Task: estimate the r²SCAN with HSE06 band edges result for a Cu3Tc electrode on a-ZrO2 (remark: a learned potential made the glass; doubtful).
Answer: hole Schottky barrier 3.81 eV

Task: estimate the r²SCAN+rVV10 result for a vertical GaSe/ZnPS3 heterostructure of monolayers.
Answer: interlayer binding energy 13.0 meV/Å², interlayer separation 3.58 Å and dipole-induced potential step at the interface 0.0281 eV

Q: What does r²SCAN+rVV10 with HSE06 band edges give for mullite-type Bi2Al4O9 (001) deposited on cubic Si (110), fit 3?
A: The valence band step from the substrate to the film is -2.10 eV and the conduction band step from the substrate to the film is 0.642 eV.

Q: What does r²SCAN+rVV10 give for C-type Gd2O3 (110) with a cubic RuAl (110) overlayer (remark: this method failed a lab check: work of separation)?
A: The work of separation is 1.43 J m⁻².

Q: What does a dielectric-dependent hybrid with spin–orbit coupling give for β-Al0.75In0.25GaO3/β-Ga2O3 on β-Ga2O3(010) (remark: this method failed a lab check: barrier for holes)?
A: The valence band step from the second layer to the first layer is 0.0178 eV.

Task: estimate the a dielectric-dependent hybrid with spin–orbit coupling result for the interface of LaAlxY1−xO3 (x = 0.5) with LaxBi1−xScO3 (x = 0.5), pseudomorphic on La0.5Bi0.5ScO3(001).
Answer: valence band step from the second layer to the first layer -0.736 eV, calculated band gap Eg of the first layer 6.71 eV and calculated band gap Eg of the second layer 3.84 eV

Q: What does r²SCAN+rVV10 with HSE06 band edges give for I-42m Cu2ZnGeSe4(001) on Fm-3m MgS(100)?
A: The valence band step from the substrate to the film is 1.42 eV and the conduction band step from the substrate to the film is -1.62 eV.

Q: What does r²SCAN+rVV10 give for rhombohedral KHoS2 (10-11) with a fcc Cu (100) overlayer?
A: The minimum interfacial distance is 2.31 Å and the interfacial dipole shift is 2.06 eV.

Task: estimate the r²SCAN+rVV10 result for orthorhombic MgSiN2 (010) with a pyroxene-type BiGaO3 (001) overlayer.
Answer: work of separation 2.59 J m⁻², minimum interfacial distance 1.67 Å and interfacial dipole shift 0.436 eV

Q: What does HSE06 with spin–orbit coupling give for the interface of InAs1−xSbx (x = 0.0625) with AlAs1−xSbx (x = 0.9375), pseudomorphic on GaSb(001)?
A: The conduction band step from the first layer to the second layer is 1.39 eV, the valence band step from the second layer to the first layer is -0.0950 eV, the calculated band gap Eg of the first layer is 0.201 eV and the calculated band gap Eg of the second layer is 1.50 eV.

Q: What does r²SCAN+rVV10 with HSE06 band edges give for tetragonal AlInAs2 (112) [zincblende (110)] deposited on rhombohedral AlF3 (10-14)?
A: The valence band step from the substrate to the film is 7.08 eV and the conduction band step from the substrate to the film is -2.27 eV.

Q: What does r²SCAN+rVV10 give for Co (0001) on corundum-type In2O3 (01−12)?
A: The interface spacing is 1.43 Å.

Task: estimate the r²SCAN+rVV10 result for cubic AcH2 (111) with an α-Al (111) overlayer.
Answer: work of separation 1.46 J m⁻², minimum interfacial distance 1.93 Å and work function of the film minus that of the substrate 1.72 eV

Q: What does HSE06 with spin–orbit coupling give for the interface of In0.3125Ga0.6875As0.25Sb0.75 with Al0.6875Ga0.3125As0.3125Sb0.6875, pseudomorphic on GaSb(001)?
A: The conduction band step from the first layer to the second layer is 0.645 eV, the valence band step from the second layer to the first layer is 0.290 eV, the calculated band gap Eg of the first layer is 0.313 eV and the calculated band gap Eg of the second layer is 1.25 eV.

Task: estimate the r²SCAN+rVV10 result for trigonal Te (10-10) with a D8m V5Si3 (100) overlayer.
Answer: minimum interfacial distance 2.56 Å and interfacial dipole shift -0.951 eV

Task: estimate the r²SCAN+rVV10 result for I41/amd Sn(110) on Fm-3m Pd(111).
Answer: work of separation 3.13 J m⁻², minimum interfacial distance 2.52 Å and work function of the film minus that of the substrate -0.797 eV

Task: estimate the r²SCAN+rVV10 result for orthorhombic NiGe (001) with a cubic V3Sb (100) overlayer.
Answer: work of separation 3.14 J m⁻², minimum interfacial distance 2.29 Å and work function of the film minus that of the substrate -1.02 eV

Q: What does derived from HSE06 and from an estimate of the branch point (r²SCAN+rVV10) give for Ba2CaP2 in Cmcm?
A: The shifted branch point energy EBP above the conduction band edge is -0.583 eV.

Task: estimate the HSE06 with spin–orbit coupling result for the interface of InxGa1−xSb (x = 0.4375) with InxGa1−xSb (x = 0.875), pseudomorphic on In0.25Al0.75Sb(001).
Answer: conduction band step from the first layer to the second layer -0.0239 eV, valence band step from the second layer to the first layer -0.127 eV, calculated band gap Eg of the first layer 0.256 eV and calculated band gap Eg of the second layer 0.106 eV

Task: estimate the r²SCAN with HSE06 band edges result for ZnS (001) covered by Sn (remark: this method failed a lab check: a barrier's change between two contacts on one III–V crystal; this method failed a lab check: a barrier's change between two nitrides or other such compounds on Si or Ge).
Answer: electron Schottky barrier 1.35 eV and hole Schottky barrier 2.01 eV

Task: estimate the r²SCAN+rVV10 result for cubic InP (110) with an orthorhombic Y3TaO7 (100) overlayer.
Answer: work of separation 0.954 J m⁻², minimum interfacial distance 2.18 Å and interfacial dipole shift -1.92 eV

Q: What does r²SCAN+rVV10 give for PtSSe on HfNBr?
A: The interlayer binding energy is 13.9 meV/Å², the interlayer separation is 3.53 Å and the dipole-induced potential step at the interface is 0.114 eV.

Q: What does r²SCAN+rVV10 give for P42/mnm CoGa3(100) on P63/mmc Ta4AlC3(0001)?
A: The work of separation is 3.67 J m⁻², the minimum interfacial distance is 2.50 Å and the work function of the film minus that of the substrate is -0.423 eV.

Q: What does r²SCAN+rVV10 give for rhombohedral CuAlO2 (01-12) with a face-centered cubic Ag (100) overlayer?
A: The minimum interfacial distance is 2.64 Å and the interfacial dipole shift is 0.522 eV.

Task: estimate the r²SCAN+rVV10 result for cubic CaO (100) with a fcc Pb (100) overlayer (remark: this method failed a lab check: work of separation).
Answer: work of separation 0.624 J m⁻²

Task: estimate the r²SCAN+rVV10 result for fcc Pb (111) with a hexagonal LaZn5 (0001) overlayer.
Answer: work of separation 1.64 J m⁻², minimum interfacial distance 2.80 Å and work function of the film minus that of the substrate 1.12 eV

Q: What does r²SCAN+rVV10 give for orthorhombic MoO3 (100) with a L21 Co2FeGa (110) overlayer (remark: this method failed a lab check: work of separation)?
A: The work of separation is 1.22 J m⁻².

Q: What does a dielectric-dependent hybrid with spin–orbit coupling give for the interface of β-Al0.5In0.25Ga1.25O3 with β-(AlxGa1−x)2O3 (x = 0.25), pseudomorphic on β-Al0.5Ga1.5O3(001) (remark: this method failed a lab check: barrier for holes)?
A: The valence band step from the second layer to the first layer is 0.0671 eV.

Q: What does r²SCAN+rVV10 with HSE06 band edges give for zinc-blende BeTe (110) deposited on rhombohedral InF3 (01-12)?
A: The valence band step from the substrate to the film is 5.69 eV and the conduction band step from the substrate to the film is 1.63 eV.

Q: What does r²SCAN+rVV10 give for Pa-3 CuS2(100) on I4/mmm TiAl3(001)?
A: The work of separation is 3.08 J m⁻², the minimum interfacial distance is 2.26 Å and the work function of the film minus that of the substrate is 0.965 eV.

Q: What does r²SCAN+rVV10 give for I41/amd CaCrO4(101) on F-43m GaSb(110)?
A: The work of separation is 0.369 J m⁻², the minimum interfacial distance is 1.92 Å and the interfacial dipole shift is 2.09 eV.

In the lab, Pt on GaP shows a Schottky barrier for electrons of 1.45 eV (298 K, chemically prepared surface, photoresponse) and a Schottky barrier for holes of 0.84 eV ((110) face, laterally homogeneous, image-force corrected, I/V).
Q: What does r²SCAN with HSE06 band edges give for GaP (001) covered by Pt (remark: this method failed a lab check: a barrier's change between two contacts on one III–V crystal; this method failed a lab check: a barrier's change between two nitrides or other such compounds on Si or Ge)?
A: The electron Schottky barrier is 1.29 eV and the hole Schottky barrier is 0.939 eV.